Calculated properties

crystal & symmetry & system & theory & average nearest-neighbour interatomic distance [Å] & distance between the top and bottom atomic planes of the slab [Å] & minimum distance between any two atoms [Å] \\
\hline
CsMgCl$_3$(10-10) slab & P6$_3$/mmc, No. 194 & thickness t = 18.7 Å & DFT-PBEsol & 2.696 & 16.44 & 2.464 \\
CuPt-ordered In$_{0.5}$Ga$_{0.5}$Sb(11-20) slab & - & thickness t = 8.9 Å & DFT-PBEsol & 2.689 & 7.647 & 2.638 \\
WSiGe & Pmmn & (010) surface, 4.0 Å film & DFT-PBEsol & 2.566 & 2.731 & 2.418 \\
D022 VAl$_3$(100) slab & - & thickness t = 5.7 Å & DFT-PBE & 2.663 & 3.907 & 2.597 \\